DFT results

## amorphous In-Ga-Zn oxide (In:Ga:Zn = 4:2:3), O atom (bonded to 2 In and 2 Zn; 2.88 Å from the defect) at an O vacancy (charge 0; the missing O was bonded to 3 In and 1 Zn; nearest metals In at 1.9 Å, In at 2.2 Å, Zn at 2.3 Å, In at 2.3 Å and Zn at 3.2 Å)
HSE06 on r²SCAN geometries results
remark: such values missed their lab check; a learned potential made the glass; it may ionize in a larger cell
quadrupole coupling C_Q of ¹⁷O: 2.45 MHz